Task: estimate the HSE06 + a hydrogenic model with r²SCAN's band mass result for Ca replacing Bi (CaBi) in rhombohedral Bi2Se3 (remark: spin-orbit coupling matters here, and is left out; this method missed its lab check).
Answer: trap level E_t − E_v (−/0) 0.00 eV and trap depth E_c − E_t (−/0) 0.84 eV

Task: estimate the r²SCAN+rVV10//rev-vdW-DF2 result for BH2 on Ir(111) with 1.9 hfac nm⁻² preadsorbed (1.61 nm² cell, hfac: hexafluoroacetylacetonate) (remark: the same calculation in rev-vdW-DF2 missed its lab check on clean surfaces).
Answer: ΔE_form (ref. BH3(g) and H2(g)) -2.52 eV

Q: What does LAK on r²SCAN geometries give for an O atom (bonded to 3 Ga; 2.69 Å from the defect) (the higher in coupling of 2 such) at an O vacancy holding one H (charge +1; as H on metal; the missing O was bonded to 3 Ga; nearest metals Ga at 2.0 Å, Ga at 2.0 Å, Ga at 2.2 Å, Ga at 3.1 Å and Ga at 3.3 Å) in Ga2O3 in the amorphous state (remark: such values missed their lab check; a learned potential made the glass)?
A: The C_Q(¹⁷O) is 5.81 MHz.

Task: estimate the PBEsol at r²SCAN's lattice result for a pair made of a vacant Cd site and the H interstitial (Va_Cd–H_i) in CdTe (charge -1, C3v symmetry, local vibrational mode: the 2nd highest of 2, a bend or wag of H across its bond to Te, 2-fold degenerate).
Answer: ω_harm (64-site cell, 1 k-point) 369 1/cm

Task: estimate the r²SCAN+rVV10//rev-vdW-DF2 result for the reaction Ru(EtCp)(dmpd)* → Ru(CH3C(CH)CHC(CH2)CH3)(EtCp)* + H* on Ru(0001) precovered with 7.5 CO per nm² (1.59 nm² cell, dmpd: 2,4-dimethylpentadienyl) (remark: the same calculation in rev-vdW-DF2 missed its lab check on clean surfaces' barriers; any barrier to entering the layer is left out).
Answer: transition-state energy referenced to the vapour-phase reactant -1.72 eV

Q: What does LAK on r²SCAN geometries give for a Ga atom (neighbours O at 1.88, 1.91, 1.92 and 1.93 Å; H at 1.72 Å; nearest metal Ga at 2.83 Å; 1.72 Å from the defect) at interstitial H (charge -1; as H on metal; nearest metals Ga at 1.7 Å, In at 2.1 Å, Ga at 2.5 Å, Ga at 3.1 Å and Ga at 3.4 Å) in amorphous oxide of In and Ga in the atomic ratio 1:2 (remark: such values missed their lab check; a learned potential made the glass; usually not the lowest form at this charge)?
A: The C_Q(⁷¹Ga) is 22.7 MHz and the EFG asymmetry parameter η is 0.34.

Task: estimate the ωB97M-V/SMD//B3LYP-D4 with 12 explicit outer waters and a learned potential's vibrations result for the aqueous conversion of [Mg(C6H5O2)(H2O)4]⁺ (octahedral, singlet, ligand bound by 1 phenolic O and 1 phenolic OH, protonated at coordinated phenolic O) to [Mg(C6H5O2)(H2O)5]⁺ (octahedral, singlet, ligand bound by 1 phenolic O, protonated at phenolic O) (balanced by liquid water; ligand, in any protonation state: catecholate) (remark: not checked against measurements; unsure by about 10 kJ/mol).
Answer: standard free energy change ΔG° at 25 °C 8.0 kJ mol⁻¹

Q: What does r²SCAN-D4/SMD//B3LYP-D4 give for the aqueous cleavage of the Si-O bond of Si(OH)3-OCH3 (a cluster model of deposited SiO2) by water (helped by H3PO4) (3 extra explicit H2O, [etchant] = 1 M, associative pathway) (remark: this method missed its lab check)?
A: The G_rel of the reactant complex (RC) at 25 °C, with the infinitely separated reactants set to zero is 9.9 kJ mol⁻¹, the ΔG at 25 °C from the separated reactants to the first transition state (Si–O bond formation with hydrogen transfer) is 57.1 kJ mol⁻¹, the Gibbs energy of the addition intermediate at 25 °C measured from the isolated reactants is 56.2 kJ mol⁻¹ and the free energy of the product complex with respect to the isolated reactants at 25 °C is 8.6 kJ mol⁻¹.

Task: estimate the LC-ωPBE-D3(BJ)/SMD//B3LYP-D4 result for the aqueous cleavage of the Si-O bond of Si(OH)3-OB(OH)2 (a cluster model of borosilicate glass) by F⁻ with NH4⁺ (3 additional explicit water molecules, 1 M preassociated etchant, associative pathway) (remark: this method missed its lab check).
Answer: ΔG‡ at 25 °C (maximum rise in G from the reactants or any prior minimum) 57.6 kJ mol⁻¹ and base-10 logarithm of the per-bond Eyring rate in s⁻¹ at 25 °C and a pre-associated etchant concentration of 1 mol L⁻¹ 2.7

Task: estimate the r²SCAN+rVV10 result for monoclinic (P21/c) Hf0.5Zr0.5O2 with Al on 6.25% of the cation sites, Ti on 3.12% of the cation sites and compensating vacancies on 1.56% of the O sites (stress-free, one quasi-random Zr15Hf14Al2TiO63 cell).
Answer: ECN(Al) 5.3, mean bond distance of Al to its bonded neighbours 1.923 Å, ECN(Hf) 6.6, mean bond distance of Hf to its bonded neighbours 2.118 Å, ECN(Zr) 6.5 and mean bond distance of Zr to its bonded neighbours 2.127 Å

Q: What does ωB97M-V/SMD//B3LYP-D4 with no outer waters give for the aqueous conversion of [Bi(C2H3O2)2(H2O)5]⁺ (distorted dodecahedral, singlet, ligand bound by 3 carboxyl O) to [Bi(C2H3O2)2(H2O)3]⁺ (capped trigonal prismatic, singlet, ligand bound by 4 carboxyl O) (balanced by liquid water; ligand, in any protonation state: acetate) (remark: not checked against measurements)?
A: The standard free energy change ΔG° at 25 °C is -17.8 kJ mol⁻¹.

Q: What does r²SCAN+rVV10//rev-vdW-DF2 give for the sublimation 1/2 Hf2(thd)2(OiPr)6(s) → HfC20H40O5(g) (molecular crystal, space group P-1, 1 formula unit per primitive cell, an ordered model of a disordered crystal) (remark: the same calculation in rev-vdW-DF2 missed its lab check on differences between like compounds)?
A: The sublimation energy at 0 K without ZPE is 215.2 kJ mol⁻¹ and the enthalpy change on sublimation at 298 K is 211.5 kJ mol⁻¹.

Q: What does r²SCAN with half a core hole give for an O atom (neighbours Zn at 1.94 Å (which has 4 O), Zn at 1.94 Å (4 O), Zn at 1.98 Å (4 O), Zn at 2.05 Å (4 O)) in low-density amorphous InGaZnO4 (4.75 g/cm³) (pristine, quenched model 4, 1 eV broadening, energies calibrated against the measured ZnO peak) (remark: not checked against measurements; a learned potential made the glass)?
A: The σ_peak (O K-edge absorption, 1st of 3 peaks) is 0.93 Mb, the σ_abs at O K-edge peak 2 of 3 is 1.05 Mb and the oxygen K-edge X-ray absorption cross section at peak 3 of 3 is 0.53 Mb.

Task: estimate the r²SCAN with semicore states result for the 108 O atoms in In2O3 in the amorphous state (pristine structure from quench run 5) (remark: such values missed their lab check; a learned potential made the glass).
Answer: average magnitude of the ¹⁷O quadrupole coupling constant C_Q over all O atoms 2.91 MHz, site-averaged magnitude of the ¹⁷O NMR quadrupolar coupling C_Q (30 sites with 3 metal atoms in the first coordination shell) 4.51 MHz and site-averaged magnitude of the ¹⁷O NMR quadrupolar coupling C_Q (76 sites with 4 metal atoms in the first coordination shell) 2.28 MHz

Q: What does r²SCAN+rVV10 give for the reaction S-S + HCl → S-Cl + H-S of one molecule with one S-S bond in GeS2 in the amorphous state (at one 2.06 Å bond picked as typical, with the attacked S bonded to 1 S and 1 Ge, and the leaving S to 1 S and 1 Ge at an angle of 94° to the bond, with the molecule beside it, before it reacts) (remark: a learned potential made the glass)?
A: The Bader charge on the attacked S atom is -0.32 e, the partial charge (Bader) on the leaving S is -0.33 e, the Bader charge on the Cl atom of the molecule is -0.35 e and the Bader effective charge of the H atom that undergoes transfer is 0.32 e.

Q: What does LAK on r²SCAN geometries give for a Zn atom (bonded to 3 O; to 4 O without the defect; 3.14 Å from the defect) at an O vacancy holding one H (charge -1; as H on metal; the missing O was bonded to 1 Ga and 2 Zn; nearest metals Ga at 1.5 Å, Zn at 1.5 Å, Zn at 1.9 Å, Zn at 3.1 Å and Zn at 3.2 Å) in amorphous Ga-Zn oxide (Ga:Zn = 1:5) (remark: such values missed their lab check; a learned potential made the glass; it may ionize in a larger cell; metals trap two of the electrons, and in HSE06 such forms are almost never as stable as charge +1)?
A: The QCC C_Q for Zn-67 is 48.1 MHz.